{"compound": "calcite-type AlBO₃", "space_group": "#167", "system": "ion: H, by: interstitial, directions: 3", "method": "r2SCAN (on a learned potential's structures, which DFT didn't relax again where its forces were small, with any size correction from that potential's own relaxations)", "3D percolation barrier for interstitial H migration [eV]": 1.14}
{"compound": "ULi₄O₅", "space_group": "#87", "system": "ion: H, by: interstitial, directions: 3", "method": "r2SCAN (on a learned potential's structures, which DFT didn't relax again where its forces were small, with any size correction from that potential's own relaxations)", "3D percolation barrier for interstitial H migration [eV]": 0.36}
{"compound": "scheelite VLuO₄", "system": "ion: H, by: interstitial, directions: 3", "method": "r2SCAN+U (on a learned potential's structures, which DFT didn't relax again where its forces were small, with any size correction from that potential's own relaxations)", "3D percolation barrier for interstitial H migration [eV]": 0.58}
{"compound": "calcite-type ScBO₃", "system": "ion: H, by: interstitial, directions: 3", "method": "PBEsol (on a learned potential's structures, which DFT didn't relax again where its forces were small, with any size correction from that potential's own relaxations)", "remark": "here with no correction for the supercell's size", "3D percolation barrier for interstitial H migration [eV]": 1.09}